DFT results

Ir growth on Ir(111) by thermal ALD with Ir(C2H4)2Cp–O$_2$–NH$_3$ cycles, doses: 10 Pa for 2 s then 100 Pa for 10 s then 100 Pa for 10 s, with 5 s purges / a mean-field microkinetic model on rev-vdW-DF2 (worse than guessing on published processes) (remark: this model missed its lab check; the model has no sink for the precursor's carbon, so any that stays limits growth; rests on which adsorbates are assumed to crowd each other; the precursor may go on decomposing, so the real window may end far lower; the film may be impure) / lower limit of the ALD temperature window (scanned from 50 to 400 °C): 250 °C
polar orthorhombic (Pca21) HfO2 with Ti on 6.25% of the cation sites, (001) film at -1% biaxial strain, one quasi-random Hf30Ti2O64 cell, uniform polarization reversal with oxygen crossing the cation planes, through Pbcm / r²SCAN+rVV10 / mean anion–cation relative displacement: 0.678 Å / anion effective charge Z$_{eff}$ averaged over its displacement: -2.01 e
α-Al2O3 in R-3c, Cu on Al's site, charge -1, spin 1/2, about C1 symmetry, nucleus: Al with 6 O at 1.84 to 2.00 Å, 2.77 Å from the atom with the most spin / r²SCAN on HSE06 geometries / aluminum-27 nuclear quadrupole coupling eQV_zz/h: 1.72 MHz / Voronoi atomic spin population ρ: -0.001 electrons
aqueous cleavage of the Si-H bond of Si(OSiH3)(SiH3)(OH)-H (a cluster model of silicon with oxygen) by OH⁻, associative pathway, 3 additional explicit waters, etchant concentration 1 mol/L / PBE0-D3(BJ)/SMD//B3LYP-D4 (remark: this method missed its lab check) / ΔG‡ at 25 °C (maximum rise in G from the reactants or any prior minimum): 44.9 kJ mol⁻¹ / log10 of the pseudo-first-order Eyring rate constant per bond in s⁻¹ at 25 °C and 1 mol/L etchant: 4.9
interstitial O$_2$ in amorphous In-Zn-O (In:Zn = 1:2), at a site beside a void where it rests at charge 0 as a triplet O2 molecule, with O bonded to In at 2.52 Å, In at 2.55 Å, and O bonded to Zn at 2.49 Å / DD-PBE0 (remark: a learned potential made the glass; not checked against measurements, and a related check on crystals missed; one site in one model) / (−/0) thermodynamic transition level below the conduction band edge: 1.08 eV
amorphous In-Ga-Zn oxide (In:Ga:Zn = 2:1:1), O atom (bonded to 3 In and 1 Ga; 3.43 Å from the defect) at interstitial H (charge +1; as a hydroxyl; nearest metals In at 2.5 Å, Ga at 2.7 Å, In at 2.7 Å, In at 2.8 Å and In at 3.1 Å) / HSE06 on r²SCAN geometries (remark: such values missed their lab check; a learned potential made the glass) / ¹⁷O QCC (C_Q): -2.83 MHz
p(2×1)-O/Mo(110) (0.5 ML, threefold hollow), S atom (bonded to H and C, and to 2 Mo of the surface) of intact adsorbed HexSH, surface coverage 0.89 nm⁻² / r²SCAN ΔSCF on r²SCAN+rVV10 geometries (remark: its lab check passed, but had no case like this; at best metastable, as a reacted form is lower) / binding energy E$_b$ of the sulfur 2p3/2 level with respect to the Fermi energy after calibration to one experimental line: 163.90 eV
clean (110) surface of tungsten, Ru atom (in C8H10O2Ru; bonded to 6 C, and to 2 W of the surface) of reacted tricarbonyl(2,3-dimethylbutadiene)ruthenium (split into C8H10O2Ru (on W) and CO (on W)), surface coverage 0.88 nm⁻² / PBEsol ΔSCF on r²SCAN+rVV10 geometries (remark: its lab check passed, but had no case like this; its calibration, in a metal, may not carry over; other products may be lower; less sure for a transition metal in a compound) / binding energy E$_b$ of the ruthenium 3d5/2 level with respect to the Fermi energy after calibration to one experimental line: 280.30 eV
β-Ga$_2$O$_3$, Ta on the Ga site (Ta$_{Ga}$), 4i site, CN = 6 (O), mean d = 2.00 Å / DD-RSH-CAM (remark: a lower state may be missing; spin-orbit coupling matters here, and is left out; less sure for a partly filled d or f shell; the host's gap may be too wide) / (+/2+) thermodynamic transition level above the valence band edge: 4.82 eV / (+/2+) thermodynamic transition level below the conduction band edge: 0.93 eV
a 4-layer stack of H-MoTe2 in AbA BcB AbA BcB stacking, sites lettered from the bottom, anions in capitals / optB86b-vdW (remark: not checked against measurements) / calculated E$_g$: 0.87 eV
In-Ga-Zn oxide (amorphous, 1:2:1 metal atomic ratio), Zn atom (neighbours O at 1.88, 1.92 and 2.00 Å; nearest metal Ga at 3.10 Å; 2.35 Å from the defect) at an O vacancy (charge +1; the missing O was bonded to 1 In, 1 Ga and 1 Zn; nearest metals Ga at 1.9 Å, Zn at 2.3 Å, In at 2.5 Å, Ga at 3.2 Å and Zn at 3.2 Å) / r²SCAN (remark: not checked against measurements; a learned potential made the glass; the isotropic part lacks core polarization; this form is never the stable one in HSE06) / isotropic ⁶⁷Zn hyperfine coupling constant: 12.6 MHz / zinc-67 principal hyperfine parameter A of smallest magnitude: 10.8 MHz / intermediate-magnitude principal value of the ⁶⁷Zn hyperfine tensor: 12.2 MHz / largest-magnitude principal value of the ⁶⁷Zn hyperfine tensor: 14.9 MHz
beta-Si$_3$N$_4$ in #176, Fe on the Si site (Fe$_{Si}$), charge 0, spin 2, about Cs symmetry, nucleus: Si with 4 N at 1.73 to 1.74 Å, 3.02 Å from the atom with the most spin / r²SCAN on HSE06 geometries (remark: the ground state is unsure) / Voronoi atomic spin population ρ: 0.009 electrons
monoclinic HfO2(010) between Pt(111) electrodes, mean line of the regular Hf atoms 3 to 5.5 Å from the metal in the monoclinic HfO2(010) in a stack / LAK ΔSCF on r²SCAN geometries (remark: one small model of the interface; the oxide's binding energies are probably too high) / Hf 4f binding energy relative to gas-phase HfF$_4$ (solid referenced to the Fermi level, gas to the vacuum level): -8.72 eV
GeCl$_4$ on clean RuAl(110), coverage 1.00 per nm², reacted: split into GeCl (on Ru) and 3 × Cl (on Al and Ru), 3 Ge-Cl bonds opened / r²SCAN+rVV10 / total Bader charge of the atoms originally in the adsorbate: -1.88 e / adsorbate-induced work function change: 0.32 eV
a-SiO$_2$ surface model carrying 1.4 free OH per square nanometre, recoil ejection of OH from the surface, OH launched as a whole along the outward normal, its O having 1 bond to surface Si and lying 0.11 Å below the outermost atom, 1.45 nm² surface cell, T = 0 K / r²SCAN molecular dynamics (remark: not checked against measurements; a learned potential made the glass) / estimated asymptotic outward kinetic energy of OH for an initial recoil energy of 8.042 eV: 0.02 eV / estimated asymptotic outward kinetic energy of OH for an initial recoil energy of 8.484 eV: 0.74 eV
Si, substitutional N dopant adjacent to an interstitial O atom (N$_{Si}$–O$_{i}$), charge 0, spin 1/2, about C1 symmetry, nucleus: N with 3 Si at 1.79 to 1.85 Å, part of the defect, 3.21 Å from the atom with the most spin / r²SCAN on HSE06 geometries / quadrupolar coupling constant C$_Q$ for nitrogen-14: -2.74 MHz / Voronoi atomic spin population ρ: 0.056 electrons
SiMe3F adsorbed on bare Co(0001), coverage 1.19 per nm², reacted: split into SiC2H6F (on Co) and CH3 (on Co), 1 Si-C bond opened / r²SCAN+rVV10 (remark: this method missed its lab check; other products may be lower) / adsorption energy with surface reaction, referenced to the gas-phase molecule (exothermic negative): -0.91 eV
amorphous InGaZnO$_4$ with a low mass density of 5.24 g cm⁻³, O atom (bonded to 2 In and 1 Ga; 3.70 Å from the defect) at interstitial H (charge +1; as a hydroxyl; nearest metals Ga at 2.4 Å, Zn at 2.4 Å, In at 3.1 Å, Ga at 3.3 Å and Ga at 3.3 Å) / LAK on r²SCAN geometries (remark: such values missed their lab check; a learned potential made the glass) / ¹⁷O QCC (C_Q): 4.58 MHz
gallium zinc oxide (amorphous, 5 Ga per 1 Zn), H atom (neighbours Ga at 1.59 Å (which has 4 O); nearest O at 2.53 and 2.57 Å) at an O vacancy holding one H (charge 0; as H on metal; the missing O was bonded to 3 Ga; nearest metals Ga at 1.6 Å, Ga at 1.7 Å, Ga at 1.9 Å, Zn at 3.2 Å and Ga at 3.3 Å) / LAK on r²SCAN geometries (remark: a learned potential made the glass; this form is never the stable one in HSE06) / s contribution to the local spin moment in the PAW sphere: 0.004 electrons
reaction AlH(N(CH3)2)2* → Al(N(CH3)2)2* + H* on Al-terminated Al3Ti(110) / harmonic transition-state theory on optB88-vdW//rev-vdW-DF2 (remark: the same calculation in rev-vdW-DF2 missed its lab check on barriers) / log10 of the rate constant of the forward reaction in s⁻¹ at 200 °C: 8.9 / log10 of the rate constant of the forward reaction in s⁻¹ at 300 °C: 9.8 / log10 of the rate constant of the forward reaction in s⁻¹ at 400 °C: 10.4 / lg(k$_{rev}$/s⁻¹) at 300 °C, site-normalised, unit coverages: 10.5 / log10 of the probability of reaction per surface impingement from the gas at 300 °C: 0.0
amorphous In-Ga-Zn oxide (In:Ga:Zn = 1:1:2), Ga atom (bonded to 4 O; 3.69 Å from the defect) at an O vacancy (charge 0; the missing O was bonded to 2 Ga and 1 Zn; nearest metals Ga at 1.6 Å, Ga at 1.6 Å, Zn at 2.4 Å, Zn at 3.2 Å and Zn at 3.6 Å) / LAK on r²SCAN geometries (remark: such values missed their lab check; a learned potential made the glass) / ⁷¹Ga QCC (C_Q): 11.9 MHz
In-Ga-Zn oxide (amorphous, 4:1:1 metal atomic ratio), In atom (bonded to 6 O; 3.98 Å from the defect) at an O vacancy holding one H (charge +1; as H on metal; the missing O was bonded to 2 In and 1 Ga; nearest metals In at 2.0 Å, In at 2.2 Å, Ga at 2.9 Å, In at 3.3 Å and In at 3.9 Å) / r²SCAN (remark: not checked against measurements; a learned potential made the glass; includes a lasting rearrangement of the glass; without the cell's charged background, about 0.2 eV higher per unit of positive charge; with the core hole its sign may differ) / initial-state In 1s core-level binding energy shift relative to the In average in the defect-free film: -0.41 eV / initial-state contribution to the In 1s binding energy shift, referenced to the same atom with no defect present: -0.04 eV
single gas-phase pair of neutral Sc and W atoms, lowest-lying state found, classical elastic scattering, repulsive part of the interaction, vs. relative kinetic energy / scalar-relativistic PBE0 (remark: not checked against measurements) / momentum-transfer cross section at 100 eV: 4.06 Å² / momentum-transfer cross section at 300 eV: 2.61 Å² / momentum-transfer cross section at 1000 eV: 1.47 Å² / momentum-transfer cross section at 3000 eV: 0.779 Å²
carbon as an impurity at the asymmetrical 22° (10 $\bar{9}$ $\bar{1}$ 7)//(5 $\bar{1}$1 6 7) boundary in h.c.p. ruthenium, lowest arrangement found, 1.69 solute atoms per nm² / PBEsol + Landauer transport (remark: the same calculation in r2SCAN missed its lab check on pure metals' clean boundaries; the solute changed the boundary's structure) / RA_doped − RA_clean: -0.021 fΩ m² / resistance–area product (RA): 0.647 fΩ m² / average probability that an electron coming from the (10 $\bar{9}$ $\bar{1}$ 7) grain is reflected: 50.0 % / average probability that an electron coming from the (5 $\bar{1}$1 6 7) grain is reflected: 51.2 % / Landauer G/A: 0.7814 ×10¹⁵ S/m²